Simulation summary

[r²SCAN+rVV10] HgSbS3 (P-1, #2): net magnetic moment μ = 0.0 μ_B/atom
[r²SCAN+rVV10] Li2MoO3(OH)2 (Cc): net magnetic moment μ = 0.0 μ_B/atom